Si5C3 [P-43m]; Tersoff (force field); V/N 12.6 Å³ per atom
Ba2Te3 [I4_1md, no. 109], (110) slab, 9.4 Å thick film; WC; E_vac − E_CBM 3.53 eV
Cd3HgS3Se [P3m1, no. 156], neutral Cd vacancy defect (v_Cd) (site 1 of 3), pure-element reservoirs, 32-atom supercell; r2SCAN; energy of formation 4.24 eV
CrNbS2Se2 [P2/m, no. 10]; rev-vdW-DF2; magnetization M 0.41 μ_B/atom
shandite-type Ni3S2Sn2, neutral Sn on the S site (Sn_S), pure-element reservoirs, 28-atom supercell; optB88-vdW (remark: doubtful: it includes the strain energy of another functional's geometry); energy of formation 2.27 eV
Ge2NbO8Sc [I-4, no. 82], neutral Ge vacancy defect (v_Ge) (site 1 of 2), 24-atom supercell; PBEsol; mean radial shift ⟨Δr⟩ of the defect's first neighbours (negative if inward) 0.103 Å; maximum host-atom displacement 0.124 Å
MoNb2Si6 [C222, no. 21], neutral Nb vacancy defect (v_Nb), 36-atom supercell; PBEsol; density of electronic states g(E) within roughly 0.4 eV on either side of the Fermi level 0.307 states/eV per atom
CHfNTi [R3m, no. 160], (11-20) slab, 7.9 Å thick film; PBEsol; work function Φ 3.39 eV
orthorhombic ClKO4, (001) slab, 7.3 Å thick film; HSE06@PBE; valence band maximum below the vacuum level 8.89 eV
As2Bi2Sb2Se2Te7, Br-for-Se substitution (Br_Se) (6-fold site) in a sheet, 1 out of 4; PBEsol; work function Φ 4.28 eV
InGaMgO4 [R3m]; LDA; V/N 11.5 Å³ per atom
N2NbTi [P-6m2, no. 187]; PBE; lowest zone-centre optic mode frequency (negative when imaginary) 210.3 cm-1
SnGe [F-43m], (110) surface, 10.8 Å film, hydrogen-capped; r2SCAN; theoretical minimum direct band gap 0.874 eV
As2GaIn5P4 [P1, no. 1]; PET-OMAD-S (machine-learned potential); formation energy -0.22 eV atom⁻¹
HfOS5Sr2Zr [Cm, no. 8]; PBE (remark: doubtful: it includes the strain energy of another functional's geometry); enthalpy of mixing ΔH_mix from the I4/m end members Sr2HfZrO6 and Sr2HfZrS6 28.00 meV atom⁻¹
MgSSeZn [P3m1, no. 156], (11-20) slab, 10.0 Å thick film; HSE06@PBE; valence band maximum below the vacuum level 6.68 eV
HfPt2S6 [C2/m, no. 12]; PBE+D3(BJ); theoretical minimum direct band gap 1.054 eV
Na2MnCl4 [Pbam], (010) surface, 12.0 Å film; PBE; maximum site-projected spin moment 4.462 μ_B
TiSe [Pnma]; r2SCAN; density of electronic states g(E) within roughly 0.2 eV on either side of the Fermi level 0.491 states/eV per atom
Al2GaInP4 [P3m1, no. 156]; HSE06; theoretical largest gap near E_F 1.984 eV; theoretical E_LUMO − E_HOMO 1.984 eV
InSe2Ta [P-6m2, no. 187], (11-20) slab, 6.8 Å thick film; PBEsol; average nearest-neighbor distance ⟨d_NN⟩ 2.619 Å; film thickness t from the outermost nuclear positions 5.325 Å; minimum nearest-neighbour distance 2.467 Å
SrPd2As2 [I4/mmm], (100) surface, 8.7 Å film; LDA; work function Φ 4.18 eV
α-MoO3 [Pnma, no. 62], two-dimensional (2D) nanosheet, layer count 1; vdW-DF-cx; valence band maximum below the vacuum level 8.28 eV [measured: MoO3 (Pnma): ionisation energy = 9.5 eV]
SSeSn [P3m1, no. 156], two-dimensional (2D) nanosheet, layer count 1; LDA; cleavage energy 0.22 J/m²